First-principles data

A Zn atom (bonded to 4 O at 1.89 to 2.32 Å) in amorphous In-Ga-Zn oxide (In:Ga:Zn = 1:3:6) (defect-free, quenched sample 2) was studied in r2SCAN meta-GGA (remark: such values missed their lab check; a learned potential made the glass), where its quadrupole coupling C_Q of ⁶⁷Zn equals 34.6 MHz and its field-gradient asymmetry η equals 0.74.